DFT results

A complex of a substitutional tungsten impurity at the hafnium site and a substitutional yttrium impurity at the hafnium site in monoclinic hafnium dioxide (P2₁/c) (charge -1, spin 1, about C1 symmetry, nucleus: O with 2 Hf at 2.04 to 2.10 Å and 1 W at 2.07 Å, 2.07 Å from the atom with the most spin) was studied in DFT-HSE06, where its principal ¹⁷O hyperfine value (smallest in size) equals 2.90 MHz, its principal ¹⁷O hyperfine value (middle in size) equals -3.18 MHz, its principal ¹⁷O hyperfine value (largest in size) equals 7.57 MHz and its core-polarization part of the isotropic ¹⁷O hyperfine coupling equals 2.22 MHz.